With r²SCAN, we obtain for Ni$_9$Hf$_2$Mg in P4/mmm, No. 123 a bulk modulus of 180 GPa. With r²SCAN+rVV10, we obtain for the (10-11) face of 1T-molybdenum disulphide (remark: perhaps lowered by a distortion) a surface energy of 0.3 J/m2. With r²SCANh, we obtain for Zn$_{15}$SrSi$_{16}$As$_{16}$P$_{16}$ in C2, No. 5 a formation energy of -0.3 eV/atom. With r²SCAN, we obtain for the (101) face of orthorhombic europium orthosilicate an adsorption energy of whole H2 in r2SCAN of -0.13 eV. With r²SCAN+rVV10, we obtain for Bi3AlS6 in P21/m a bulk modulus of 26 GPa. Calculations on BiGaO3 in Pcca with a search for surface states (r²SCAN) yield a calculated reach of empty surface states into the gap of 0.00 eV, a calculated reach of filled surface states into the gap of 0.00 eV and a calculated part of the gap that surface states fill of 0.00 eV. Experimentally, Ag3SbS3 (pyrargyrite, R3c) has a band gap of 1.8 eV. With HSE, we obtain for Ag3SbS3 in P21/c a calculated band gap of 2.1 eV. Calculations on the (201) face of MoTi$_2$Ge$_2$ in P4/mbm, No. 127 with r²SCAN yield a surface energy of 1.9 J/m2.